First-principles data

crystal & system & theory & remark & binding energy Eb of the carbon 1s level with respect to the vacuum level of the surface without adsorbates (calibrated to one measured line) [eV] \\
\hline
low-cristobalite SiO₂ (101) facet terminated by single silanols at 4.9/nm² & C atom (in a molecule with no bond to the surface; bonded to 3 H and Si; one of 3 alike) of intact adsorbed SiMe3(NH2), adsorbed at a surface density of 0.61 × 10¹⁴ per cm² & HSE06 ΔSCF on r2SCAN+rVV10 geometries & its lab check passed, but had no case like this & 289.76 \\